{"compound": "RbCaAs", "space_group": "P4/nmm, tetragonal", "method": "PBE", "density ρ [g/cc]": 3.11, "E_hull (compound itself excluded from the hull) [meV atom⁻¹]": -84, "atomization energy per atom [eV/atom]": 2.74}
{"compound": "RbVWBr6", "space_group": "P3m1", "method": "r2SCAN+U+rVV10", "density ρ [g/cc]": 4.43}
{"compound": "HfOClF", "space_group": "P42/mmc, tetragonal", "method": "r2SCAN", "density ρ [g/cc]": 5.06, "atomization energy per atom [eV/atom]": 5.99}
{"compound": "LiCu3Fe4O12", "space_group": "Im-3, cubic", "method": "r2SCAN+U", "density ρ [g/cc]": 5.27, "E_hull (compound itself excluded from the hull) [meV atom⁻¹]": 83, "DOS at EF [per eV per atom]": 0.16}
{"compound": "NaCaCd4", "space_group": "F-43m", "method": "r2SCAN", "density ρ [g/cc]": 5.76, "E_hull (compound itself excluded from the hull) [meV atom⁻¹]": 9, "atomization energy per atom [eV/atom]": 1.48, "DOS at EF [per eV per atom]": 0.42}
{"compound": "Rb4Pb3P4S15", "space_group": "P1, triclinic", "method": "r2SCAN", "density ρ [g/cc]": 3.40, "E_hull (compound itself excluded from the hull) [meV atom⁻¹]": 45, "atomization energy per atom [eV/atom]": 3.45}
{"compound": "RbCr3TeO8", "space_group": "C2/m, monoclinic", "method": "r2SCAN+U", "density ρ [g/cc]": 3.88, "E_hull (compound itself excluded from the hull) [meV atom⁻¹]": 49}
{"compound": "CsZn4P3", "space_group": "R-3m, rhombohedral", "method": "r2SCAN+rVV10", "density ρ [g/cc]": 4.81, "E_hull (compound itself excluded from the hull) [meV atom⁻¹]": 30, "atomization energy per atom [eV/atom]": 2.66}
{"compound": "RhNbI7", "space_group": "C2/m", "method": "r2SCAN+rVV10", "density ρ [g/cc]": 5.97, "E_hull (compound itself excluded from the hull) [meV atom⁻¹]": 45, "atomization energy per atom [eV/atom]": 2.96}
{"compound": "NaCuFeF6", "space_group": "C2/c, monoclinic", "method": "PBE", "density ρ [g/cc]": 3.76, "E_hull (compound itself excluded from the hull) [meV atom⁻¹]": 50, "atomization energy per atom [eV/atom]": 3.89}
{"compound": "A15 Nb3Te", "method": "r2SCAN", "density ρ [g/cc]": 9.22, "E_hull (compound itself excluded from the hull) [meV atom⁻¹]": 29, "atomization energy per atom [eV/atom]": 5.62, "DOS at EF [per eV per atom]": 0.51}
{"compound": "Zr2Se", "space_group": "P63/mmc, hexagonal", "system": "non-spin-polarized", "method": "PBE", "density ρ [g/cc]": 6.70, "atomization energy per atom [eV/atom]": 5.83, "DOS at EF [per eV per atom]": 0.91}
{"compound": "Rb3CrI5Cl", "space_group": "Amm2, orthorhombic", "method": "r2SCAN+rVV10", "density ρ [g/cc]": 3.67, "E_hull (compound itself excluded from the hull) [meV atom⁻¹]": 87, "atomization energy per atom [eV/atom]": 2.81}
{"compound": "KAcPoTe", "space_group": "P-6m2", "method": "r2SCAN+rVV10", "density ρ [g/cc]": 5.83, "E_hull (compound itself excluded from the hull) [meV atom⁻¹]": 54, "atomization energy per atom [eV/atom]": 4.00}
{"compound": "CePtSi", "space_group": "P63/mmc, hexagonal", "method": "r2SCAN", "density ρ [g/cc]": 9.47, "E_hull (compound itself excluded from the hull) [meV atom⁻¹]": 16, "atomization energy per atom [eV/atom]": 5.96, "DOS at EF [per eV per atom]": 1.18}
{"compound": "Dy3RuAl3Si2", "space_group": "P-62m, hexagonal", "method": "PBE", "density ρ [g/cc]": 6.89, "E_hull (compound itself excluded from the hull) [meV atom⁻¹]": -26, "DOS at EF [per eV per atom]": 0.37}
{"compound": "Li2Mn2OTe2", "space_group": "Cmcm", "method": "r2SCAN", "density ρ [g/cc]": 4.30, "E_hull (compound itself excluded from the hull) [meV atom⁻¹]": 63, "atomization energy per atom [eV/atom]": 3.59}
{"compound": "antifluorite K2ReCl6", "space_group": "Fm-3m", "experiment": "density = 3.34 g/cm³ (298 K)", "method": "r2SCAN+rVV10", "density ρ [g/cc]": 3.45, "E_hull (compound itself excluded from the hull) [meV atom⁻¹]": -102, "atomization energy per atom [eV/atom]": 3.60}
{"compound": "Sr2Cr2N5", "space_group": "C2/c, monoclinic", "method": "r2SCAN", "density ρ [g/cc]": 4.48, "E_hull (compound itself excluded from the hull) [meV atom⁻¹]": 34, "atomization energy per atom [eV/atom]": 4.72, "DOS at EF [per eV per atom]": 0.30}
{"compound": "RbKSnS2", "space_group": "Pnma, orthorhombic", "method": "r2SCAN+rVV10", "density ρ [g/cc]": 3.21, "atomization energy per atom [eV/atom]": 3.39}
{"compound": "CsWCl6", "space_group": "C2/c, monoclinic", "experiment": "density = 3.82 g/cm³ (single crystal)", "method": "r2SCAN+U", "density ρ [g/cc]": 3.68, "E_hull (compound itself excluded from the hull) [meV atom⁻¹]": -9}
{"compound": "GdAu4In", "space_group": "F-43m, cubic", "method": "r2SCAN", "density ρ [g/cc]": 14.41, "E_hull (compound itself excluded from the hull) [meV atom⁻¹]": 109, "atomization energy per atom [eV/atom]": 3.81, "DOS at EF [per eV per atom]": 0.12}
{"compound": "Cs2FeBr6", "space_group": "Fm-3m, cubic", "method": "PBE", "density ρ [g/cc]": 4.08, "E_hull (compound itself excluded from the hull) [meV atom⁻¹]": 65, "atomization energy per atom [eV/atom]": 2.66, "DOS at EF [per eV per atom]": 0.57}
{"compound": "WCoB", "space_group": "P-62m", "experiment": "WCoB (Pnma): density = 13.69 g/cm³", "method": "r2SCAN", "density ρ [g/cc]": 13.77, "E_hull (compound itself excluded from the hull) [meV atom⁻¹]": 93, "atomization energy per atom [eV/atom]": 6.57, "DOS at EF [per eV per atom]": 0.51}
{"compound": "CsUO3Cl", "space_group": "P21/m, monoclinic", "method": "PBE", "density ρ [g/cc]": 5.19, "E_hull (compound itself excluded from the hull) [meV atom⁻¹]": -1, "atomization energy per atom [eV/atom]": 5.68}
{"compound": "TlBi2O4I", "space_group": "P4/mmm", "method": "r2SCAN+rVV10", "density ρ [g/cc]": 9.25, "E_hull (compound itself excluded from the hull) [meV atom⁻¹]": 4, "atomization energy per atom [eV/atom]": 3.66}
{"compound": "BaTeS3", "space_group": "Pnma", "method": "r2SCAN", "density ρ [g/cc]": 4.12, "E_hull (compound itself excluded from the hull) [meV atom⁻¹]": -44, "atomization energy per atom [eV/atom]": 3.70}
{"compound": "PtAc6I10", "space_group": "P-1", "method": "r2SCAN+rVV10", "density ρ [g/cc]": 6.06, "E_hull (compound itself excluded from the hull) [meV atom⁻¹]": 38, "atomization energy per atom [eV/atom]": 4.16}
{"compound": "Ta2NiTe3", "space_group": "P21/m", "method": "r2SCAN+rVV10", "density ρ [g/cc]": 9.09, "E_hull (compound itself excluded from the hull) [meV atom⁻¹]": 167, "atomization energy per atom [eV/atom]": 5.09, "DOS at EF [per eV per atom]": 0.59}
{"compound": "Mn7Rh3", "space_group": "I41md, tetragonal", "method": "r2SCAN", "density ρ [g/cc]": 8.23, "E_hull (compound itself excluded from the hull) [meV atom⁻¹]": 4, "atomization energy per atom [eV/atom]": 4.25, "DOS at EF [per eV per atom]": 0.35}
{"compound": "MnSnO3", "space_group": "R3c, rhombohedral", "method": "r2SCAN", "density ρ [g/cc]": 6.27, "E_hull (compound itself excluded from the hull) [meV atom⁻¹]": 42, "atomization energy per atom [eV/atom]": 4.87}
{"compound": "C8N4S8", "space_group": "P-1, triclinic", "method": "r2SCAN+D4", "density ρ [g/cc]": 2.06, "E_hull (compound itself excluded from the hull) [meV atom⁻¹]": 262}